* RbK2Au3As2 (space group R-3m): r2SCAN + spin-orbit coupling valence spin splitting 0.00 meV, valence spin splitting coefficient α 0.00 eV Å, conduction spin splitting 0.00 meV, conduction spin splitting coefficient α 0.00 eV Å
* Na2GeIr2S6 (space group C2/m): r2SCAN + spin-orbit coupling valence spin splitting 0.00 meV, valence spin splitting coefficient α 0.00 eV Å, conduction spin splitting 0.00 meV, conduction spin splitting coefficient α 0.00 eV Å
* monoclinic LaBi3Se6 (space group P2_1/m, no. 11): r2SCAN + spin-orbit coupling valence spin splitting 0.00 meV, valence spin splitting coefficient α 0.00 eV Å, conduction spin splitting 0.00 meV, conduction spin splitting coefficient α 0.00 eV Å
* trigonal HgGaSeCl (space group P3m1, no. 156): r2SCAN + spin-orbit coupling valence spin splitting 3 meV, conduction spin splitting 4 meV, conduction spin splitting coefficient α 0.33 eV Å
* monoclinic RbBS3 (space group P2_1/c, no. 14): r2SCAN + spin-orbit coupling valence spin splitting 0.00 meV, valence spin splitting coefficient α 0.00 eV Å, conduction spin splitting 0.00 meV, conduction spin splitting coefficient α 0.00 eV Å
* triclinic KYP2S6 (space group P-1, no. 2): r2SCAN + spin-orbit coupling valence spin splitting 0.00 meV, valence spin splitting coefficient α 0.00 eV Å, conduction spin splitting 0.00 meV, conduction spin splitting coefficient α 0.00 eV Å
* orthorhombic Bi5O7I (space group Ibca, no. 73): r2SCAN + spin-orbit coupling valence spin splitting 0.00 meV, valence spin splitting coefficient α 0.00 eV Å, conduction spin splitting 0.00 meV, conduction spin splitting coefficient α 0.00 eV Å
* monoclinic zinc hexathiohypodiphosphate (Zn2P2S6) (space group C2/m, no. 12): r2SCAN + spin-orbit coupling valence spin splitting 0.00 meV, valence spin splitting coefficient α 0.00 eV Å, conduction spin splitting 0.00 meV, conduction spin splitting coefficient α 0.00 eV Å
* orthorhombic BaIrH5 (space group Pna2_1, no. 33): r2SCAN + spin-orbit coupling valence spin splitting 10 meV, valence spin splitting coefficient α 0.05 eV Å, conduction spin splitting 0.00 meV
* monoclinic TlIn3Br8 (space group C2/m, no. 12): r2SCAN + spin-orbit coupling valence spin splitting 0.00 meV, valence spin splitting coefficient α 0.00 eV Å, conduction spin splitting 0.00 meV, conduction spin splitting coefficient α 0.00 eV Å
* monoclinic RbAuI2Br (space group C2/m, no. 12): r2SCAN + spin-orbit coupling valence spin splitting 0.00 meV, valence spin splitting coefficient α 0.00 eV Å, conduction spin splitting 0.00 meV, conduction spin splitting coefficient α 0.00 eV Å
* orthorhombic Ag2CdGeS4 (space group Pna2_1, no. 33): r2SCAN + spin-orbit coupling valence spin splitting 0.00 meV, conduction spin splitting 0.00 meV
* orthorhombic Ca2MgWN4 (space group Pmn2_1, no. 31): r2SCAN + spin-orbit coupling valence spin splitting 0.00 meV, conduction spin splitting 23 meV
* triclinic ZnSnP2O7 (space group P-1, no. 2): r2SCAN + spin-orbit coupling valence spin splitting 0.00 meV, valence spin splitting coefficient α 0.00 eV Å, conduction spin splitting 0.00 meV, conduction spin splitting coefficient α 0.00 eV Å
* tetragonal Cd5Ga2Se8 (space group I-4m2, no. 119): r2SCAN + spin-orbit coupling valence spin splitting 0.00 meV, conduction spin splitting 0.00 meV
* monoclinic SnAs2O7 (space group P2_1/c, no. 14): r2SCAN + spin-orbit coupling valence spin splitting 0.00 meV, valence spin splitting coefficient α 0.00 eV Å, conduction spin splitting 0.00 meV, conduction spin splitting coefficient α 0.00 eV Å
* orthorhombic C8H20N2O2Sn (space group Aea2, no. 41): r2SCAN + spin-orbit coupling valence spin splitting 0.00 meV, valence spin splitting coefficient α 0.05 eV Å, conduction spin splitting 0.00 meV, conduction spin splitting coefficient α 0.05 eV Å
* cubic Ba2LaSbO6 (space group Pn-3, no. 201): r2SCAN + spin-orbit coupling valence spin splitting 0.00 meV, valence spin splitting coefficient α 0.00 eV Å, conduction spin splitting 0.00 meV, conduction spin splitting coefficient α 0.00 eV Å
* monoclinic Ac4N2Te2Se (space group C2/m, no. 12): r2SCAN + spin-orbit coupling valence spin splitting 0.00 meV, valence spin splitting coefficient α 0.00 eV Å, conduction spin splitting 0.00 meV, conduction spin splitting coefficient α 0.00 eV Å
* Na3Ag(CO3)2 (space group C2/m): r2SCAN + spin-orbit coupling valence spin splitting 0.00 meV, valence spin splitting coefficient α 0.00 eV Å, conduction spin splitting 0.00 meV, conduction spin splitting coefficient α 0.00 eV Å
* C10H4F2 (space group P21/c): r2SCAN + spin-orbit coupling valence spin splitting 0.00 meV, valence spin splitting coefficient α 0.00 eV Å, conduction spin splitting 0.00 meV, conduction spin splitting coefficient α 0.00 eV Å
* C12H9I2N3Pb (space group Cc): r2SCAN + spin-orbit coupling valence spin splitting 7 meV, valence spin splitting coefficient α 0.13 eV Å, conduction spin splitting 3 meV
* orthorhombic CsCaZrF7 (space group Cmcm, no. 63): r2SCAN + spin-orbit coupling valence spin splitting 0.00 meV, valence spin splitting coefficient α 0.00 eV Å, conduction spin splitting 0.00 meV, conduction spin splitting coefficient α 0.00 eV Å
* orthorhombic GaSeCl (space group Pmn2_1, no. 31): r2SCAN + spin-orbit coupling valence spin splitting 0.00 meV, valence spin splitting coefficient α 0.08 eV Å, conduction spin splitting 0.00 meV, conduction spin splitting coefficient α 0.23 eV Å
* tetragonal C6H10AuCl (space group P4_1, no. 76): r2SCAN + spin-orbit coupling valence spin splitting 10 meV, valence spin splitting coefficient α 0.06 eV Å, conduction spin splitting 35 meV, conduction spin splitting coefficient α 0.18 eV Å
* triclinic YAgW2O8 (space group P-1, no. 2): r2SCAN + spin-orbit coupling valence spin splitting 0.00 meV, valence spin splitting coefficient α 0.00 eV Å, conduction spin splitting 0.00 meV, conduction spin splitting coefficient α 0.00 eV Å
* trigonal CsNaZn2P2 (space group P-3m1, no. 164): r2SCAN + spin-orbit coupling valence spin splitting 0.00 meV, valence spin splitting coefficient α 0.00 eV Å, conduction spin splitting 0.00 meV, conduction spin splitting coefficient α 0.00 eV Å
* monoclinic BiCuGe2S6 (space group C2/c, no. 15): r2SCAN + spin-orbit coupling valence spin splitting 0.00 meV, valence spin splitting coefficient α 0.00 eV Å, conduction spin splitting 0.00 meV, conduction spin splitting coefficient α 0.00 eV Å
* triclinic K2Se2O5 (space group P1, no. 1): r2SCAN + spin-orbit coupling valence spin splitting 0.00 meV, conduction spin splitting 9 meV, conduction spin splitting coefficient α 0.05 eV Å
* triclinic GaI2Cl (space group P-1, no. 2): r2SCAN + spin-orbit coupling valence spin splitting 0.00 meV, valence spin splitting coefficient α 0.00 eV Å, conduction spin splitting 0.00 meV, conduction spin splitting coefficient α 0.00 eV Å
* orthorhombic NaSi3As3 (space group Pbam, no. 55): r2SCAN + spin-orbit coupling valence spin splitting 0.00 meV, valence spin splitting coefficient α 0.00 eV Å, conduction spin splitting 0.00 meV, conduction spin splitting coefficient α 0.00 eV Å
* Ba4Bi2O9 (space group P-1): r2SCAN + spin-orbit coupling valence spin splitting 0.00 meV, valence spin splitting coefficient α 0.00 eV Å, conduction spin splitting 0.00 meV, conduction spin splitting coefficient α 0.00 eV Å